Computed values

1. Pd3Ni7 [C2/m], (100) surface, 19.1 Å film: GGA-PBEsol density of states within about 0.2 eV of the Fermi level 1.681 states/eV per atom, spin polarisation near the Fermi level -78.61 %, largest spin moment on one atom 0.848 μB
2. CaLaAuZn(110) surface [F-43m], 7.7 Å slab: GGA-PBEsol work function 3.01 eV
3. wolframite-type ScTaO4 [P2/c], substitutional iridium on the tantalum site (IrTa), 12.5% Ir substitution: HSE theoretical widest gap near the Fermi level 2.166 eV, theoretical gap between filled and empty levels 1.718 eV, net spin moment of the cell 2 μB, largest spin moment on one atom 0.983 μB
4. Ti3Ta2NbRu6 [P4mm], substitutional tungsten on the tantalum site (WTa) (site 2 of 2), 1/4 substitution: GGA-PBEsol substitution energy 1.20 eV
5. ordered CuIn0.5Al0.5S1.5Te0.25Se0.25 [P1]: r²SCAN volume 21.1 Å³/atom
6. Ru2PtAl3 [P4/mmm]: GGA-PBEsol volume 13.5 Å³/atom
7. CoTeBr [C2/m], neutral cobalt interstitial (Co_i), calculated in a cell of 36 atoms: TM net spin moment of the cell 2.999 μB, largest spin moment on one atom 1.518 μB
8. CuBiSF2 [Cmcm], neutral vacant sulfur site (VS), calculated in a cell of 30 atoms: DD-r2SCANH+SOC theoretical widest gap near the Fermi level 2.694 eV, theoretical gap between filled and empty levels 2.694 eV
9. Pd3Au2In2 [R-3m], substitutional mercury on the gold site (HgAu), 1/8 substitution: optB88-vdW density of states within about 0.4 eV of the Fermi level 0.344 states/eV per atom
10. γ′-TaCo3: rVV10 density of states within about 0.4 eV of the Fermi level 1.103 states/eV per atom
11. SrCaAuP [Cm]: HSE shear modulus (Hill average) 11.82 GPa, Young's modulus (Hill average) 31.53 GPa, energy of mixing from Sr2AuP and Ca2AuP in the R3m structure 11.35 meV/atom, Poisson's ratio (Hill average) 0.334, longitudinal speed of sound in a polycrystal 3.107 km/s, transverse speed of sound in a polycrystal 1.553 km/s
12. HfZrBiSb [P-3m1]: BEEF-vdW density of states within about 0.2 eV of the Fermi level 0.363 states/eV per atom